Simulation summary

NaAgF2 (space group P6_3/mmc, No. 194), neutral sodium antisite on the silver site (Na_Ag), 32-atom supercell, referenced to the pure elements | HSE06 (remark: doubtful: it includes the strain energy of another functional's geometry) | formation energy: -3.31 eV
pyrochlore Ca2Ta2O7, silver-for-tantalum substitution (Ag_Ta), on 1 of 8 sublattice sites | PET-OMat-S (machine-learned potential) | substitution energy: 12.05 eV
Fe2B(1 0 0) (space group I4/mcm, No. 140), film thickness 5.0 Å | r2SCAN (remark: doubtful) | surface energy: 3.28 J/m²
Cs5CuBi2 (space group R-3m, No. 166), neutral bismuth vacancy (V_Bi), 32-atom supercell, referenced to the pure elements | r2SCAN+D4 | formation energy: 3.45 eV
Sn4PSe3(1 0 0) (space group I4/mmm, No. 139), film thickness 5.8 Å | PBEsol | work function: 4.37 eV
AgPtAu2Al4 (space group P2_1, No. 4) | PBEsol (remark: doubtful: it relaxed to a cell whose proportions differ from the given one's by over 8%) | formation energy: -0.49 eV per atom
Ti4AlN3 MAX phase, palladium-for-aluminum substitution (Pd_Al), 25% Pd doping | PBEsol | calculated gap between filled and empty levels: 0.000 eV
Mn3Co(1 1 0) (space group Fm-3m, No. 225), film thickness 4.0 Å | r2SCAN | calculated band gap: 0.00 eV
Ru2As3P (space group Pm), Re substituting for Ru (next to 5 As and 1 P), 1 in 8 | HISS (remark: doubtful) | calculated widest gap near the Fermi level: 0.608 eV
GaAl4PSb4(1 0 0) (space group Imm2, No. 44), film thickness 4.3 Å | PBEsol | surface energy: 0.53 J/m²
Cu3Au-type MnNi3, molybdenum-for-nickel substitution (Mo_Ni), 8.33% Mo doping | PBEsol (remark: doubtful: the average over energy may be far from the value at the Fermi level itself, and can even change the other way) | density of states within about 0.4 eV of the Fermi level: 0.996 states/eV per atom | spin polarisation near the Fermi level: 2.60 %
Mg3BN3(1 1 0) (space group P4/mmm, No. 123), film thickness 6.5 Å | LDA (remark: doubtful: it includes the strain energy of another functional's geometry) | surface energy: 0.94 J/m²
Ba2CaSnSe4 (space group P2/m, No. 10), bromine-for-selenium substitution (Br_Se) (next to 3 Ba, 1 Ca and 2 Sn), on 1 of 16 sublattice sites | HSE06 | calculated widest gap near the Fermi level: 2.120 eV | calculated gap between filled and empty levels: 0.000 eV
TiCo2Al2 (space group I4/mmm, No. 139), tin-for-aluminum substitution (Sn_Al), on 1 of 10 sublattice sites | MS1 | density of states within about 0.4 eV of the Fermi level: 0.736 states/eV per atom | spin polarisation near the Fermi level: -20.18 % | net spin moment of the cell: 13.88 μB | largest spin moment on one atom: 1.509 μB
Nb3Al2C (space group P4_132, No. 213), chromium-for-niobium substitution (Cr_Nb), 4.17% Cr doping | r2SCAN | lattice constant a: 7.080 Å | mean distance from the doped site to its 2 nearest neighbours: 2.112 Å | change in volume per atom: -0.618 %
Zr2CoGa3(10-10) (space group P6_3/mmc, No. 194), film thickness 4.5 Å | r2SCAN | magnetic moment: 0.37 μB per atom
Rb3KZn2Ge2 (space group Pm, No. 6), barium-for-rubidium substitution (Ba_Rb) (site 3 of 3), on 1 of 12 sublattice sites | MS-PBEl (remark: doubtful: it includes the strain energy of another functional's geometry) | substitution energy: -0.25 eV
Tl3SCl (space group C2/m, No. 12), calcium-for-thallium substitution (Ca_Tl) (next to 3 S), on 1 of 18 sublattice sites | rMS-RPBEl (remark: doubtful: it includes the strain energy of another functional's geometry) | substitution energy: -1.74 eV
K2TcF6 (space group P-3, No. 147), sodium-for-potassium substitution (Na_K), on 1 of 6 sublattice sites | OFR2 (remark: doubtful: the average over energy may be far from the value at the Fermi level itself, and can even change the other way) | density of states within about 0.4 eV of the Fermi level: 0.918 states/eV per atom
NbWSnS6 (space group Cm, No. 8) | r2SCAN+D3(BJ) | lattice constant a: 12.40 Å | lattice constant b: 3.352 Å | lattice constant c: 9.907 Å | density: 5.394 g/cm³ | mean distance to the nearest neighbour: 2.459 Å | β of the conventional cell: 118.5 °
Cu2O (space group Pn-3m), Rh substituting for Cu, 1 in 16 | r2SCAN | substitution energy: 1.15 eV
La4Ru4AlGa (space group C2, No. 5) | MACE-MPA-0 (machine-learned potential) | bulk modulus: 86 GPa
PbCd3SeS3 (space group Cm, No. 8) | r2SCAN | electron effective mass: 0.42 electron masses
Nb2Au3 (space group I4/mmm, No. 139) | r2SCAN | formation energy: -0.15 eV per atom